DFT results

Calculations on Ni(acac) adsorbed on Ni/Si-terminated NiSi(111) (acac: acetylacetonate) with rev-vdW-DF2 yield a Ni–O bond length in the adsorbate of 2.03 angstrom.